Computed values

According to DFT-HSE06, MnFe7(100) surface (Cmmm) (6.9 Å slab) (remark: doubtful) has a WF of 3.49 eV.

According to DFT-HSE06, a neutral vacant Te site (Va_Te) (site 1 of 5) in Sn2Ge5Se2Te5 (Cm) (42-atom supercell, elemental reference states) (remark: doubtful: it includes the strain energy of another functional's geometry) has an E_f of 2.18 eV.